DFT results

Compound & Symmetry & Case & Functional & Remark & Result \\
\hline
Mg$_{2}$Ir$_{5}$SiB$_{2}$ & P4/mbm & - & GGA-PBEsol & - & E$_{f}$ -0.60 eV/atom \\
TiSnO$_{4}$ & I4$_{1}$md & - & the study of doping limits (r2SCAN, against HSE06's band edges) & - & E$_{pin}$(p-type) − E$_{VBM}$ 1.21 eV; n-type doping limit below the conduction band minimum -0.26 eV \\
calcite-type LuBO$_{3}$(10-17) slab & - & - & r2SCAN+rVV10 & perhaps lowered by a distortion & E$_{surf}$ 1.36 J/m^2 \\
GaSnO$_{2}$(01-18) slab & R-3m & - & r²SCAN & - & electron work function 3.69 eV \\
Na$_{2}$HfSe$_{3}$ & C2/m & - & r2SCAN+rVV10 & - & V/N 23.3 A^3/atom \\
Hf$_{4}$CoN$_{2}$ & Cmcm & - & r²SCAN & - & theoretical E$_{gap}$ 0.00 eV \\
SmCoSi$_{2}$ & Cmcm & - & r²SCAN & 4f moments left out & net spin moment 0.00 μB/atom \\
wurtzite CdS(11-20) slab & - & - & r²SCAN & on (11−20), next to Cd and S & r2SCAN H$_{2}$* dissociation barrier 1.18 eV; r²SCAN barrier height E$_{b}$ for dissociative chemisorption of gaseous H$_{2}$ 1.113 eV; r2SCAN final-state (FS) energy of H$_{2}$ split into neighbouring adsorbates 0.85 eV; E$_{TS}$ for H$_{2}$ dissociation in r2SCAN 1.11 eV \\
ordered Hg$_{0.25}$Cd$_{0.75}$O(010) slab & Pmn2$_{1}$ & - & r²SCAN & - & E$_{surf}$ 0.74 J/m^2 \\
AlSiCN & P3m1 & - & HSE & - & theoretical smallest valence-to-conduction band separation at the same k-point 5.39 eV \\
CrB-type YSi & Cmcm & - & r²SCAN & - & particle elongation (Gibbs–Wulff construction) 1.13; Wulff shape flatness 1.05; surface area fraction of the dominant form on the equilibrium crystal shape 63 %; weighted surface energy of the Wulff shape 1.16 J/m^2; energy of formation for a particle 5 nanometres in size -0.687 eV/atom; ECS sphericity 0.89 \\
ScAu2In & Fm-3m & (110) surface & r2SCAN+rVV10 & - & electron work function 4.28 eV \\
Sc$_{16}$Zr$_{48}$B & I4/mmm & without spin polarization & r²SCAN & - & E$_{f}$ 0.05 eV/atom \\
Na$_{2}$AuAs & Cmcm & - & HSE & - & theoretical E$_{gap}$ 0.74 eV \\
CsGaTe$_{2}$ & I-42d & without spin polarization & r²SCAN & - & crystal density 4.74 g/cc; cohesive energy per atom 2.86 eV/atom \\
Pb$_{9}$TiO$_{11}$ & P4 & - & r2SCAN+rVV10 & - & G 20 GPa; Young's modulus of elasticity 49 GPa \\
KNa2GdBr6 & R3 & - & r2SCAN+U, at the ground state's structure & - & estimated depth of the Ce³⁺ 5d level below the conduction band edge 0.96 eV \\
ZnBe$_{3}$Te$_{4}$ & I-42m & - & r²SCAN & - & V/N 24.1 A^3/atom \\
Sc$_{3}$TiO$_{6}$(12-32) slab & R-3 & - & r2SCAN+rVV10 & - & E$_{surf}$ 1.65 J/m^2 \\
Ir$_{2}$In$_{3}$(01-11) slab & P-3m1 & - & r²SCAN & - & electron work function 4.39 eV \\
Cu$_{2}$CdGeSe$_{2}$S$_{2}$(100) slab & C2 & - & r²SCAN & may be polar & E$_{surf}$ 0.89 J/m^2 \\
HfTe$_{4}$ & P4/mcc & - & r2SCAN+rVV10 & - & particle elongation (Gibbs–Wulff construction) 1.82; Wulff shape flatness 1; surface area fraction of the dominant form on the equilibrium crystal shape 62 %; weighted surface energy of the Wulff shape 0.369 J/m^2; energy of formation for a particle 5 nanometres in size -0.479 eV/atom; ECS sphericity 0.86 \\
ZrNbN$_{2}$ & P6$_{3}$/mmc & - & r²SCAN & - & V/N 11.3 A^3/atom \\
MnAl2Si & P63/mmc & (0001) surface & r²SCAN & - & electron work function 3.70 eV \\